Simulation summary

crystal & system & theory & remark & result \\
\hline
hydroxylated monoclinic HfO2(001), with 7.6 bridging OH per nm² & Cl atom (in Cl2Hf; bonded to Hf) of the adsorbed product of the step O-H* + O-HfCl3* → (O)2HfCl2* + HCl (earlier: HfCl4 binds at O-H and loses Cl as HCl), coverage 0.95 per nm² & HSE06 ΔSCF on r2SCAN+rVV10 geometries & not checked against measurements; the product may have lower forms & Cl 2p3/2 BE shift (reference: Cl attached to Hf in HfCl$_{4}$ vapor) -2.37 eV \\
AlN(10-10), with one F on each top Al and one H on each top N & Cl atom (bonded to Mo; accepting 2 H bonds from N; one of 2 alike) of intact adsorbed MoO2Cl2, coverage 1.08 per nm² & r2SCAN ΔSCF on r2SCAN+rVV10 geometries & not checked against measurements & Cl 2p3/2 BE shift (reference: Cl attached to Mo in MoO$_{2}$Cl$_{2}$ vapor) -1.78 eV; Cl 2p3/2 binding-energy shift excluding final-state relaxation, relative to Cl bound to Mo in gaseous MoO$_{2}$Cl$_{2}$ -0.73 eV; Cl 2p3/2 BE shift due to final-state effects, referenced to Cl bound to Mo in MoO$_{2}$Cl$_{2}$ vapor -1.05 eV \\